DFT results

formula & symmetry & method & result \\
\hline
orthorhombic MnS3Sb & Pnma & r2SCAN+rVV10 & occupied S 3p band centre relative to E_F -3.57 eV \\
rhombohedral AgIn4Se8Sn & R3m & r2SCAN+rVV10 & occupied Sn 5s band centre relative to E_F -7.18 eV; electron occupation of the 5p subshell per tin atom 1.9; electron occupation of the 4p subshell per selenium atom 4.5; occupied Se 4p band centre relative to E_F -3.49 eV \\
Rb2In2As3 & C2/m & r2SCAN+rVV10 & occupied As 4s band centre relative to E_F -10.96 eV; electron occupation of the 4p subshell per arsenic atom 3.9; occupied As 4p band centre relative to E_F -2.94 eV \\
monoclinic CFe2Si2Tm2 & C2/m & DFT-r2SCAN & occupied C 2p band centre relative to E_F -3.92 eV \\
HfNbGeC & P-3m1 & DFT-r2SCAN & occupied Ge 4p band centre relative to E_F -3.06 eV; electron occupation of the 2p subshell per carbon atom 3.2; occupied C 2p band centre relative to E_F -4.13 eV \\
TlAgSbBr6 & P-31c & r2SCAN+rVV10 & occupied Sb 5s band centre relative to E_F -8.11 eV; electron occupation of the 5p subshell per antimony atom 2.2; electron occupation of the 4p subshell per bromine atom 5.3; occupied Br 4p band centre relative to E_F -2.43 eV \\
AgSb2Se4 & C2/m & r2SCAN+rVV10 & occupied Se 4p band centre relative to E_F -2.89 eV \\
monoclinic AsGe2La6Te3 & C2/m & r2SCAN+rVV10 & occupied Ge 4p band centre relative to E_F -1.23 eV; electron occupation of the 4s subshell per arsenic atom 1.5; occupied As 4s band centre relative to E_F -10.40 eV; electron occupation of the 4p subshell per arsenic atom 3.8; occupied As 4p band centre relative to E_F -2.40 eV; electron occupation of the 5s subshell per tellurium atom 1.6 \\
Y6PTe5 & C2/m & r2SCAN+rVV10 & occupied Te 5p band centre relative to E_F -4.24 eV \\
tetragonal InSb3 & P4/nmm & r2SCAN+rVV10 & occupied Sb 5p band centre relative to E_F -2.93 eV \\
monoclinic Cu2I6Np & C2/m & r2SCAN+U+rVV10 & occupied I 5p band centre relative to E_F -2.32 eV \\
La2ScSb3 & C2/m & r2SCAN+rVV10 & occupied Sb 5s band centre relative to E_F -8.69 eV; electron occupation of the 5p subshell per antimony atom 3.8; occupied Sb 5p band centre relative to E_F -1.89 eV \\
rhombohedral SnTe2 & R-3m & r2SCAN+rVV10 & occupied Te 5p band centre relative to E_F -2.43 eV \\
PuSbTe & P4/nmm & r2SCAN+rVV10 & occupied Sb 5p band centre relative to E_F -2.76 eV; electron occupation of the 5s subshell per tellurium atom 1.5; occupied Te 5s band centre relative to E_F -11.05 eV; electron occupation of the 5p subshell per tellurium atom 4.2; occupied Te 5p band centre relative to E_F -2.69 eV \\
La3MnS6 & Cmc21 & r2SCAN+rVV10 & occupied S 3p band centre relative to E_F -2.24 eV \\
Cu2MnAlSe4 & I-4 & DFT-r2SCAN & occupied Se 4p band centre relative to E_F -3.35 eV \\